Calculated properties

SevenNet-l3i5 (machine-learned potential) run on Hg₄CdSeS₂Te₂ in Cm finished: aggregate shear-wave velocity V_S = 1.320 km/s, θ_D from the mean sound velocity = 140.4 K